Simulation summary

formula  symmetry  method  result
SnAgY  P63mc  r2SCAN  bare conduction-electron plasma energy Ep 1.80 eV; lowest bare plasma energy over all polarisations 1.25 eV; lowest volume plasmon energy Ep 12.87 eV; solar absorptivity of the opaque material 50 %; luminous transmittance T_lum for a 10 nm thin film 18 %; spectral width of the indefinite-permittivity range 0.00 eV
Ni3C  P6322  r2SCAN  bare conduction-electron plasma energy Ep 4.33 eV; lowest bare plasma energy over all polarisations 3.95 eV; lowest volume plasmon energy Ep 10.32 eV; solar absorptivity of the opaque material 43 %; luminous transmittance T_lum for a 10 nm thin film 33 %; spectral width of the indefinite-permittivity range 0.00 eV
InZn2Sc  Cmcm  r2SCAN  bare conduction-electron plasma energy Ep 4.82 eV; lowest volume plasmon energy Ep 13.08 eV; quasi-static Q_LSPR (−ε1/ε2) at 633 nm 0.12; solar absorptivity of the opaque material 38 %; luminous transmittance T_lum for a 10 nm thin film 21 %; spectral width of the indefinite-permittivity range 0.00 eV
La4Ir3Ga16  P4/mmm  r2SCAN  bare conduction-electron plasma energy Ep 2.68 eV; lowest bare plasma energy over all polarisations 1.76 eV; lowest volume plasmon energy Ep 14.16 eV; solar absorptivity of the opaque material 43 %; luminous transmittance T_lum for a 10 nm thin film 18 %; spectral width of the indefinite-permittivity range 0.00 eV